Computed values

We ran HSE on substitutional titanium on the hafnium site (Ti_Hf) in ferroelectric orthorhombic HfO2 (charge +1, spin 1/2, about C1 symmetry, nucleus: Hf with 7 O at 2.02 to 2.22 Å, 3.16 Å from the atom with the most spin) (remark: hardly checked against measurements for such a metal; a lower, rearranged state exists; the electron may be partly the host's own; the isotropic part lacks core polarization) and found that its principal ¹⁷⁷Hf hyperfine value (smallest in size) is -4.72 MHz, its principal ¹⁷⁷Hf hyperfine value (middle in size) is -5.14 MHz and its principal ¹⁷⁷Hf hyperfine value (largest in size) is -5.40 MHz.